1. Ba₄TeSeS₂ in P2/m: r2SCAN+rVV10 shear modulus 23.3 GPa, Young's modulus 58.7 GPa, Poisson ratio 0.26, density 4.73 g/cm³, hydrostatic bulk modulus 40.7 GPa, universal anisotropy index 1.1